Computed values

| formula | case | method | remark | Mo 3d5/2 BE (vs. EF, one-point calibration to experiment) [eV] | XPS chemical shift of Mo 3d5/2 from the substrate component [eV] |
|---|---|---|---|---|---|
| Mo(110) (clean surface) | surface Mo atom (bonded to 10 Mo, and to 2 F of the adsorbate; 0.1 Å above the adsorbate-free surface's top heavy atom) beside reacted hexafluorobutadiene (split into C4F4 (on Mo) and 2 × F (on Mo)), 0.89 nm⁻² coverage | PBEsol ΔSCF on r2SCAN+rVV10 geometries | its lab check passed, but had no case like this; other products may be lower | 228.05 | 0.15 |